{"formula": "Mo₃CoB₃", "sg": "Cmcm, #63", "case": "face: (0 1 0), rich: Mo", "xc": "r2SCAN meta-GGA", "(010) surface energy γ for the lowest-energy termination at the molybdenum-rich limit [J m-2]": 3.28, "Φ of the (010) surface (lowest-energy termination, Mo-rich limit) [eV]": 4.44}